Calculated properties

Task: estimate the r2SCAN meta-GGA result for Sr3V2O8 (space group R-3m).
Answer: average Bader charge of Sr 1.66 e, average Bader charge of V 2.23 e and average Bader charge of O -1.18 e

Q: What does r²SCAN+rVV10 give for Ga₂Rb₄S₅ (space group P-1)?
A: The hole effective mass mh* at 8° to the [10−1] axis is 3.7 mₑ, the hole effective mass mh* at 15° to the [101] axis is 11 mₑ and the hole effective mass at 7° from the normal to the ac plane is 47 mₑ.